Simulation summary

With r²SCAN+U, we obtain for Ca$_4$Fe$_9$O$_{17}$ in P1 an E$_f$ of -2.1 eV/atom.
Calculations on Ti5Sn3 in P63/mcm with r2SCAN meta-GGA yield a shear elastic modulus of 54 GPa and a tensile modulus of 140 GPa.
Calculations on YSb$_3$Se$_6$ in P2$_1$/m with r²SCAN+rVV10 yield a calculated E$_{gap}$ of 0.7 eV.
With r2SCAN meta-GGA, we obtain for Mg$_8$ZnN$_6$ in Fmmm a calculated E$_{gap}$ of 1.1 eV.
Calculations on half-Heusler FeTiTe with r2SCAN meta-GGA yield a shear elastic modulus of 83 GPa and a tensile modulus of 212 GPa.
With r2SCAN meta-GGA, we obtain for Ag$_6$Ga$_5$ in Cm a density of 8.75 g/cm3, a ΔE vs. competing phases of 56 meV/atom, a crystal binding energy relative to isolated atoms of 2.81 eV/atom and a density of states at the Fermi energy of 0.34 per eV per atom.
Calculations on a (112)-oriented LaZrTa$_3$O$_{11}$ surface in C2 with r2SCAN meta-GGA yield a specific surface energy of 1.3 J m⁻².
With r2SCAN meta-GGA, we obtain for CsCaPO$_4$ in P2$_1$/m a volume of 17 Å3/atom.
Calculations on Nb$_2$V$_3$Si in P6$_3$/mmc with the RPA on formation and cohesion (on r²SCAN's orbitals) yield a RPA formation energy of -0.32 eV/atom.
Calculations on BaSeF in Cmce with diffusion Monte Carlo on cohesion (with LDA's fixed nodes, against r²SCAN+rVV10) yield a DMC correction to the cohesive energy of -0.18 eV/atom.
With HSE06 hybrid DFT, we obtain for Ca$_4$Hf$_4$O$_{11}$ in Pm a calculated E$_{gap}$ of 1.5 eV.
With r²SCAN, under hydrostatic pressure, we obtain for 2H-BaCoO$_3$ a bulk modulus under hydrostatic pressure of 101 GPa.